compound & symmetry & method & result \\
\hline
La2GaAl7 & P-4m2 & DFT (r2SCAN) & states at the Fermi level per eV per atom of its element (La 5d) 0.81; states at the Fermi level per eV per atom of its element (La 4f) 0.18; states at the Fermi level per eV per atom of its element (Ga 4s) 0.080; states at the Fermi level per eV per atom of its element (Ga 4p) 0.14; states at the Fermi level per eV per atom of its element (Al 3p) 0.21 \\
TbNiAl$_{4}$ & Cmcm & DFT (r2SCAN) & states at the Fermi level per eV per atom of its element (Tb 5d) 0.52; states at the Fermi level per eV per atom of its element (Ni 3d) 0.28; states at the Fermi level per eV per atom of its element (Al 3p) 0.22 \\
LaMgCu & Pmma & DFT (r2SCAN) & states at the Fermi level per eV per atom of its element (La 5d) 1.54; states at the Fermi level per eV per atom of its element (La 4f) 0.16; states at the Fermi level per eV per atom of its element (Cu 3d) 0.080 \\
Ba3Pd4Sb4 & C2/m & r2SCAN+rVV10 & states at the Fermi level per eV per atom of its element (Ba 5d) 0.36; states at the Fermi level per eV per atom of its element (Pd 4d) 0.33; states at the Fermi level per eV per atom of its element (Sb 5s) 0.029; states at the Fermi level per eV per atom of its element (Sb 5p) 0.52 \\
tetragonal Pt$_{14}$TiMg & P4/mmm, no. 123 & DFT (r2SCAN) & states at the Fermi level per eV per atom of its element (Ti 3d) 0.51; states at the Fermi level per eV per atom of its element (Pt 5d) 1.07 \\
Tb$_{2}$FeC$_{4}$ & Ibam & DFT (r2SCAN) & states at the Fermi level per eV per atom of its element (Tb 5d) 0.035; states at the Fermi level per eV per atom of its element (Fe 3d) 0.11; states at the Fermi level per eV per atom of its element (C 2p) 0.021 \\
tetragonal Sn$_{2}$Ti$_{2}$Sc$_{2}$N & I4/mmm, no. 139 & DFT (r2SCAN) & states at the Fermi level per eV per atom of its element (Sc 3d) 1.05; states at the Fermi level per eV per atom of its element (Ti 3d) 1.05; states at the Fermi level per eV per atom of its element (Sn 5s) 0.003; states at the Fermi level per eV per atom of its element (Sn 5p) 0.13; states at the Fermi level per eV per atom of its element (N 2p) 0.058 \\
Ti4SnC2S & P-6m2 & DFT (r2SCAN) & states at the Fermi level per eV per atom of its element (Ti 3d) 0.75; states at the Fermi level per eV per atom of its element (Sn 5s) 0.038; states at the Fermi level per eV per atom of its element (Sn 5p) 0.26; states at the Fermi level per eV per atom of its element (C 2p) 0.048; states at the Fermi level per eV per atom of its element (S 3p) 0.040 \\
cubic Cu$_{4}$RhHf & F$\bar{4}$3m, no. 216 & DFT (r2SCAN) & states at the Fermi level per eV per atom of its element (Hf 5d) 1.51; states at the Fermi level per eV per atom of its element (Rh 4d) 0.55; states at the Fermi level per eV per atom of its element (Cu 3d) 0.24 \\
orthorhombic Ir$_{5}$Ni & Cmmm, no. 65 & DFT (r2SCAN) & states at the Fermi level per eV per atom of its element (Ni 3d) 1.00; states at the Fermi level per eV per atom of its element (Ir 5d) 0.94 \\
monoclinic SnRhBa & P2$_{1}$/c, no. 14 & DFT (r2SCAN) & states at the Fermi level per eV per atom of its element (Ba 5d) 0.31; states at the Fermi level per eV per atom of its element (Rh 4d) 0.49; states at the Fermi level per eV per atom of its element (Sn 5s) 0.033; states at the Fermi level per eV per atom of its element (Sn 5p) 0.59 \\
ZnMn10N8 & C2/m & DFT (r2SCAN) & states at the Fermi level per eV per atom of its element (Zn 3d) 0.014; states at the Fermi level per eV per atom of its element (Mn 3d) 0.45; states at the Fermi level per eV per atom of its element (N 2p) 0.15 \\
tetragonal CuPd$_{2}$Nb$_{3}$ & P4/mmm, no. 123 & DFT (r2SCAN) & states at the Fermi level per eV per atom of its element (Nb 4d) 0.92; states at the Fermi level per eV per atom of its element (Pd 4d) 0.22; states at the Fermi level per eV per atom of its element (Cu 3d) 0.17 \\
orthorhombic Sn$_{5}$Zn$_{6}$Ca$_{3}$ & Pmmn, no. 59 & DFT (r2SCAN) & states at the Fermi level per eV per atom of its element (Ca 3d) 0.30; states at the Fermi level per eV per atom of its element (Zn 3d) 0.010; states at the Fermi level per eV per atom of its element (Sn 5s) 0.027; states at the Fermi level per eV per atom of its element (Sn 5p) 0.39 \\
orthorhombic RuNiY$_{3}$ & Pmmn, no. 59 & DFT (r2SCAN) & states at the Fermi level per eV per atom of its element (Y 4d) 0.77; states at the Fermi level per eV per atom of its element (Ni 3d) 0.43; states at the Fermi level per eV per atom of its element (Ru 4d) 0.55 \\
monoclinic BiAuPtBaSb & P2$_{1}$/m, no. 11 & r2SCAN+rVV10 & states at the Fermi level per eV per atom of its element (Ba 5d) 0.24; states at the Fermi level per eV per atom of its element (Pt 5d) 0.25; states at the Fermi level per eV per atom of its element (Au 5d) 0.093; states at the Fermi level per eV per atom of its element (Bi 6s) 0.032; states at the Fermi level per eV per atom of its element (Bi 6p) 0.40; states at the Fermi level per eV per atom of its element (Sb 5s) 0.027 \\
cubic InAgPtMg & F$\bar{4}$3m, no. 216 & DFT (r2SCAN) & states at the Fermi level per eV per atom of its element (Pt 5d) 0.23; states at the Fermi level per eV per atom of its element (Ag 4d) 0.043; states at the Fermi level per eV per atom of its element (In 5s) 0.084; states at the Fermi level per eV per atom of its element (In 5p) 0.47 \\
LuAgPb & P-62m & DFT (r2SCAN) & states at the Fermi level per eV per atom of its element (Lu 5d) 0.25; states at the Fermi level per eV per atom of its element (Lu 4f) 0.00; states at the Fermi level per eV per atom of its element (Ag 4d) 0.013; states at the Fermi level per eV per atom of its element (Pb 6s) 0.002; states at the Fermi level per eV per atom of its element (Pb 6p) 0.075 \\
orthorhombic GaAu$_{6}$Ba$_{2}$Ge & Immm, no. 71 & DFT (r2SCAN) & states at the Fermi level per eV per atom of its element (Ba 5d) 0.42; states at the Fermi level per eV per atom of its element (Au 5d) 0.049; states at the Fermi level per eV per atom of its element (Ga 4s) 0.048; states at the Fermi level per eV per atom of its element (Ga 4p) 0.30; states at the Fermi level per eV per atom of its element (Ge 4s) 0.067; states at the Fermi level per eV per atom of its element (Ge 4p) 0.31 \\
orthorhombic GaLaSrGe & Amm2, no. 38 & DFT (r2SCAN) & states at the Fermi level per eV per atom of its element (Ge 4p) 0.059 \\
orthorhombic Ni$_{2}$YLa$_{2}$ & Cmmm, no. 65 & DFT (r2SCAN) & states at the Fermi level per eV per atom of its element (La 5d) 0.67; states at the Fermi level per eV per atom of its element (La 4f) 0.073; states at the Fermi level per eV per atom of its element (Y 4d) 0.71; states at the Fermi level per eV per atom of its element (Ni 3d) 0.23 \\
HfZrCoRh & F-43m & DFT (r2SCAN) & states at the Fermi level per eV per atom of its element (Hf 5d) 0.72; states at the Fermi level per eV per atom of its element (Zr 4d) 0.76; states at the Fermi level per eV per atom of its element (Co 3d) 0.27; states at the Fermi level per eV per atom of its element (Rh 4d) 0.47 \\
CeNi2Al3 & P6/mmm & DFT (r2SCAN) & states at the Fermi level per eV per atom of its element (Ce 5d) 0.53; states at the Fermi level per eV per atom of its element (Ce 4f) 1.61; states at the Fermi level per eV per atom of its element (Ni 3d) 0.38; states at the Fermi level per eV per atom of its element (Al 3p) 0.28 \\
monoclinic CrTeSe & P2$_{1}$/m, no. 11 & r2SCAN+rVV10 & states at the Fermi level per eV per atom of its element (Cr 3d) 0.38; states at the Fermi level per eV per atom of its element (Te 5s) 0.014; states at the Fermi level per eV per atom of its element (Te 5p) 0.51; states at the Fermi level per eV per atom of its element (Se 4p) 0.32 \\